First-principles data

r2SCAN+rVV10 gives the reaction Hf(NMe2)4 → HfC8H24N4(H)* (in which the surface's O-H bond parts, with what it took from the surface in brackets; Hf(NMe2)4 = tetrakis(dimethylamido)hafnium) at a full inhibitor layer of isopropanol (bound by iPrOH + OH* → C3H7O* + H2O; 5.0 per nm²) on amorphous HfO2 with 6.7 OH per nm² (1.19 nm² cell) (remark: not checked against measurements; one patch of a glass that a learned potential made) a transition-state level, with the zero of energy at the separated reactants of 1.31 eV and an activation barrier from the adsorbed state of 2.04 eV.

transition-state theory on optB88-vdW//r2SCAN+rVV10 predicts that WCl5 adsorbed on TiN(111) capped by 1 ML O in the next-layer N positions, with one in three O bearing H (0.93 nm² cell) (remark: not checked against measurements; crowded by its periodic images; includes a surface proton's move; the adsorbed molecule is an ion) has a k_B T² d ln k_des/dT for molecular desorption at 250 °C of 1.43 eV, a common logarithm of k_des in s⁻¹ for the molecularly adsorbed species leaving intact at 150 °C of 1.6, a common logarithm of k_des in s⁻¹ for the molecularly adsorbed species leaving intact at 250 °C of 4.8, a common logarithm of k_des in s⁻¹ for the molecularly adsorbed species leaving intact at 350 °C of 7.0 and a common logarithm of k_des in s⁻¹ for the molecularly adsorbed species leaving intact at 450 °C of 8.6.